First-principles data

bare CoSi2(111), ending in a Si-Co-Si trilayer, surface Si atom (bonded to 3 Co and 3 Si, and to Si of the adsorbate; level with the adsorbate-free surface's top heavy atom) beside intact adsorbed SiI4, coverage 0.91 per nm² by r²SCAN+rVV10 (remark: at best metastable, as a reacted form is lower) => shortest bond length Si-Co 2.25 Å, longest bond length Si-Co 2.28 Å, shortest bond length Si-Si 2.51 Å, longest bond length Si-Si 2.57 Å, bond length Si-Si (to the adsorbate) 2.43 Å